Simulation summary

Crystal  Space group  Theory  Remark  E − E(Cm ordering) [meV/atom]
GaAlAs2  Pmn21  rSCAN  doubtful: it includes the strain energy of another functional's geometry  -0.298